DFT results

GdNiSi2 (space group Cmcm) | r²SCAN | maximum local magnetic moment: 7.08 Bohr magnetons | saturation magnetization: 0.00 T | absolute DOS spin polarization at EF: 0.00 % | E(lowest non-FM order) − E(FM): -7 meV per magnetic atom
VO2(B) | HSE06 | maximum local magnetic moment: 0.81 Bohr magnetons | saturation magnetization: 0.00 T | E(lowest non-FM order) − E(FM): -1 meV per magnetic atom
NbS3 (space group P2_1/m) | r²SCAN+D4 | maximum local magnetic moment: 0.30 Bohr magnetons | saturation magnetization: 0.00 T | absolute DOS spin polarization at EF: 0.00 % | E(lowest non-FM order) − E(FM): -5 meV per magnetic atom
Fe6SnSi (space group P4/mmm) | r²SCAN | maximum local magnetic moment: 2.76 Bohr magnetons | saturation magnetization: 1.74 T | absolute DOS spin polarization at EF: 45 % | E(lowest non-FM order) − E(FM): 43 meV per magnetic atom
Sr3MnTiO7 (space group I4mm) | r²SCAN+U | maximum local magnetic moment: 2.57 Bohr magnetons | saturation magnetization: 0.00 T | E(lowest non-FM order) − E(FM): -42 meV per magnetic atom
NaGdBr4 (space group P2/c) | r²SCAN+rVV10 | maximum local magnetic moment: 6.96 Bohr magnetons | saturation magnetization: 0.00 T | E(lowest non-FM order) − E(FM): -1 meV per magnetic atom
CrCoP (space group Pnma) | r²SCAN (remark: the magnetic order is undecided) | maximum local magnetic moment: 2.87 Bohr magnetons | saturation magnetization: 0.48 T | absolute DOS spin polarization at EF: 6 % | E(lowest non-FM order) − E(FM): -69 meV per magnetic atom
NdU2Ni9 (space group R-3m) | r²SCAN (remark: 4f moments left out) | maximum local magnetic moment: 1.75 Bohr magnetons | saturation magnetization: 0.00 T | absolute DOS spin polarization at EF: 0.00 % | E(lowest non-FM order) − E(FM): -5 meV per magnetic atom